Simulation summary

compound, space group, case, method, remark, result
Mn₄SeTe₃, "P6̄m2, #187", -, GGA-PBEsol, not the ground state, DOS spin polarization near E_F -28.56 %; maximum local spin moment 3.513 μB
AlB3N4, Amm2, at 2 GPa, HSE, -, calculated bandgap 3.78 eV
AlGa₂O₆Sc, "P4/mmm, #123", -, LAK, doubtful: it includes the strain energy of another functional's geometry, E_form -1.66 eV atom⁻¹
Ba₂O₉SrZr₃, "P3̄m1, #164", -, GGA-PBE, -, density 5.761 g/cc; mean distance to the closest neighbouring atom 2.279 Å; cell length a 5.964 Å; lattice parameter c 7.299 Å; average distance from the Zr site to its 6 nearest neighbors 2.108 Å
PtS₂Se₂Sn, "Pm, #6", "(001) biaxial strain, ε = +4.5%", r²SCAN, -, calculated bandgap 0.00 eV
BiSbSeTe₂, "P2₁/m, #11", "+2.4% (010) biaxial strain, out-of-plane dimension fixed", SevenNet-0+D3(BJ) (machine-learned potential), -, strain energy E_s 8.180 meV atom⁻¹; average in-plane stress (tensile positive) 1.494 GPa
MoSe₂Te₂W, "P6̄m2, #187", "(0001) biaxial strain, ε = +0.5%", MACE-MPA-0+D3(BJ) (machine-learned potential), -, volume per atom 22.5 Å3/atom
MoN₃Nb₂, "Immm, #71", -, GGA-PBE, -, density 8.457 g/cc; mean distance to the closest neighbouring atom 2.182 Å; cell length a 3.096 Å; unit-cell parameter b 4.399 Å; lattice parameter c 9.338 Å; average distance from the Nb site to its 6 nearest neighbors 2.195 Å